First-principles data

Co3Pt3Ni2 [#71] | PET-OMat-S (machine-learned potential) (remark: without LO-TO splitting) | highest phonon wavenumber at q = 0 (without LO–TO splitting) 230 cm⁻¹
HfTiNbPd [#99] | PBEsol (remark: without LO-TO splitting) | highest phonon wavenumber at q = 0 (without LO–TO splitting) 248 cm⁻¹
SrTe3 [#113] | PBEsol (remark: without LO-TO splitting) | highest phonon wavenumber at q = 0 (without LO–TO splitting) 157 cm⁻¹
Cu2O3 [Fdd2] | SevenNet-l3i5 (machine-learned potential) (remark: without LO-TO splitting) | highest phonon wavenumber at q = 0 (without LO–TO splitting) 580 cm⁻¹